Calculations on the reaction CH3OH* → CH2OH* + H* on Ru(10-15) precovered with 1.8 acac per nm² (1.69 nm² cell, acac: acetylacetonate) with r2SCAN+rVV10//rev-vdW-DF2 (remark: the same calculation in rev-vdW-DF2 missed its lab check on clean surfaces' barriers; the clean surface's cell may differ in width) yield an energy of the transition state less that on the clean surface, both relative to the gas of 0.00 eV.